DFT results

KAs4O6Cl (space group P6/mmm) | r²SCAN+rVV10 | average self-force constant of K: 21 N/m | average self-force constant of As: 383 N/m | average self-force constant of O: 247 N/m | average self-force constant of Cl: 16 N/m
Mg<sub>3</sub>Nb<sub>6</sub>O<sub>11</sub> (space group P-3m1) | r2SCAN | average self-force constant of Mg: 177 N/m | average self-force constant of Nb: 408 N/m | average self-force constant of O: 203 N/m